First-principles data

formula & space group & system & theory & remark & result \\
\hline
monoclinic HfO2 & P21/c & N on O's site next to a vacancy of O & HSE & the host may rearrange around N_O–v_O(+7); N_O–v_O(+7) may not be converged & net spin moment at charge +7 0 μ_B \\
α-alumina & - & C$_{\mathrm{Al}}$–N$_{\mathrm{O}}$ center & HSE & - & net spin moment at charge 0 0 μ_B; net spin moment at charge -2 0 μ_B; net spin moment at charge -3 1 μ_B \\